{"compound": "NaSr₂AlP₃", "space_group": "C2/m", "method": "DFT (r2SCAN)", "per-axis rms displacement of Na atoms from equilibrium at 298 K [Å]": 0.163, "per-axis rms displacement of Sr atoms from equilibrium at 298 K [Å]": 0.104, "per-axis rms displacement of Al atoms from equilibrium at 298 K [Å]": 0.089, "per-axis rms displacement of P atoms from equilibrium at 298 K [Å]": 0.096}
{"compound": "ThCN", "space_group": "C2/m", "method": "DFT (r2SCAN)", "per-axis rms displacement of Th atoms from equilibrium at 298 K [Å]": 0.065, "per-axis rms displacement of C atoms from equilibrium at 298 K [Å]": 0.109, "per-axis rms displacement of N atoms from equilibrium at 298 K [Å]": 0.080}
{"compound": "Ba₂(CO₃)F₂", "space_group": "Pbcn", "method": "DFT (r2SCAN)", "per-axis rms displacement of Ba atoms from equilibrium at 298 K [Å]": 0.095, "per-axis rms displacement of C atoms from equilibrium at 298 K [Å]": 0.098, "per-axis rms displacement of O atoms from equilibrium at 298 K [Å]": 0.124, "per-axis rms displacement of F atoms from equilibrium at 298 K [Å]": 0.117}
{"compound": "langasite Ba₃Co₃(TeO₆)(PO₄)₂", "method": "r²SCAN+U", "per-axis rms displacement of Ba atoms from equilibrium at 298 K [Å]": 0.095, "per-axis rms displacement of Co atoms from equilibrium at 298 K [Å]": 0.092, "per-axis rms displacement of P atoms from equilibrium at 298 K [Å]": 0.081, "per-axis rms displacement of Te atoms from equilibrium at 298 K [Å]": 0.083, "per-axis rms displacement of O atoms from equilibrium at 298 K [Å]": 0.115}
{"compound": "IrPdB", "space_group": "Fdd2", "method": "DFT (r2SCAN)", "per-axis rms displacement of Ir atoms from equilibrium at 298 K [Å]": 0.061, "per-axis rms displacement of Pd atoms from equilibrium at 298 K [Å]": 0.081, "per-axis rms displacement of B atoms from equilibrium at 298 K [Å]": 0.084}
{"compound": "SrCaSn2O6", "space_group": "Pmn21", "method": "DFT (r2SCAN)", "per-axis rms displacement of Sr atoms from equilibrium at 298 K [Å]": 0.078, "per-axis rms displacement of Ca atoms from equilibrium at 298 K [Å]": 0.085, "per-axis rms displacement of Sn atoms from equilibrium at 298 K [Å]": 0.053, "per-axis rms displacement of O atoms from equilibrium at 298 K [Å]": 0.084}
{"compound": "Ag2PbO2", "space_group": "C2/c", "method": "DFT (r2SCAN)", "per-axis rms displacement of Ag atoms from equilibrium at 298 K [Å]": 0.135, "per-axis rms displacement of Pb atoms from equilibrium at 298 K [Å]": 0.118, "per-axis rms displacement of O atoms from equilibrium at 298 K [Å]": 0.123}
{"compound": "CsAs4O6I", "space_group": "P6/mmm", "method": "r²SCAN+rVV10", "per-axis rms displacement of Cs atoms from equilibrium at 298 K [Å]": 0.131, "per-axis rms displacement of As atoms from equilibrium at 298 K [Å]": 0.097, "per-axis rms displacement of O atoms from equilibrium at 298 K [Å]": 0.112, "per-axis rms displacement of I atoms from equilibrium at 298 K [Å]": 0.132}